1. amorphous-phase InGaZnO4, Zn atom (bonded to 4 O; to 5 O without the defect; 2.41 Å from the defect) at interstitial H (charge -1; as a hydroxyl; nearest metals Zn at 2.4 Å, Zn at 2.4 Å, Zn at 2.4 Å, Zn at 2.9 Å and Zn at 3.0 Å): r²SCAN (remark: such values missed their lab check; a learned potential made the glass; metals trap two of the electrons, and in HSE06 such forms are almost never as stable as charge +1; includes a lasting rearrangement of the glass; the sign means little, as η is near 1) ⁶⁷Zn quadrupole coupling constant (C_Q) -16.3 MHz, electric-field-gradient (EFG) asymmetry η 0.95